First-principles data

formula, symmetry, case, method, remark, E_vac − EF [eV]
tetragonal LaPd4Ge2, #136, "(001) slab, 3.9 Å film", WC, -, 3.9
orthorhombic TiIr2, #65, "(010) slab, 17.7 Å film", r²SCAN, -, 5.1
LaScPd2, P4/mmm, "(110) surface, 11.9 Å film", MGGAC, -, 3.0
Mn3Rh, -, "film, in (111) orientation,, about 8 Å thick", r²SCAN, -, 5.0
LaZnAs2, -, "film, in (100) orientation,, about 8 Å thick (on the ordered crystal's own axes), with Cd for the outermost Zn", r²SCAN, -, 4.0
tetragonal Ti2Ta2NbRu5, #123, "(101) slab, 12.0 Å film", r²SCAN, -, 3.8
hexagonal Hf6PtTe2, #189, "(10-10) slab, 13.2 Å film", PBEsol, -, 3.9
tetragonal CuIn5, #140, "(100) slab, 10.4 Å film", PBEsol, -, 4.1
Sr6Sb3O2, I4/mmm, "(101) surface, 4.9 Å film", PBEsol, -, 3.0
orthorhombic Y2PdAuAl4, #38, "(010) slab, 4.3 Å film", SCAN+rVV10, -, 4.1
InSnBi, -, "(100) film, about 9 Å thick", rev-vdW-DF2, -, 4.1
InNiGe, F-43m, "(110) surface, 4.2 Å film", r²SCAN, -, 4.5
orthorhombic SrPtGa3, #63, "(100) slab, 12.6 Å film", rev-vdW-DF2, -, 4.1
tetragonal BaPdP, #109, "(100) slab, 4.4 Å film", PBEsol, -, 2.1
Y5TiN6, C2/m, "(010) surface, 10.1 Å film", HISS+SOC, -, 3.0
tetragonal MnGaGe, #139, "(001) slab, 11.5 Å film", HSE12s, -, 4.7
cubic TaRhCoZn, #216, "(110) slab, 4.2 Å film", HSE06, doubtful, 4.5
TiCl3, -, atomically thin sheet, PBEsol, -, 5.1
RuCoNiAl, I-4m2, "(100) surface, 3.6 Å film", r²SCAN, doubtful, 4.5
tetragonal Ni3InAl2, #123, "(101) slab, 11.1 Å film", HSE06, -, 4.2
tetragonal HfNi2Cu, #139, "(100) slab, 5.6 Å film", AM05, -, 3.7
Mg4RhNi, P4/mmm, "(110) surface, 11.0 Å film", PBEsol, -, 4.0
monoclinic Au8In, #12, "(100) slab, 8.6 Å film", PBEsol, -, 5.1
tetragonal Hf2Ti2BiSb, #107, "(100) slab, 7.9 Å film", vdW-DF3-opt1, -, 4.1
monoclinic Nb4Au, #12, "(100) slab, 6.7 Å film", LDA, -, 3.9
orthorhombic Mg2YPd, #63, "(001) slab, 12.4 Å film", HSE06, -, 3.2
tetragonal TaNb4Si3, #140, "(101) slab, 9.0 Å film", BEEF-vdW, -, 4.2
monoclinic Ag5BiTe6, #12, "(010) slab, 18.6 Å film", HSE06, -, 5.0
cubic Mn2As, #216, "(110) slab, 9.7 Å film", PBEsol, doubtful, 4.5
Fe2Co3Pt5, P4/mmm, "(110) surface, 3.8 Å film", r²SCAN, -, 5.1
L10 FeNi, P4/mmm, "(110) surface, 7.0 Å film", PBEsol, -, 4.7
rhombohedral AgCu8, #148, "(0001) slab, 6.3 Å film", r²SCAN, -, 4.8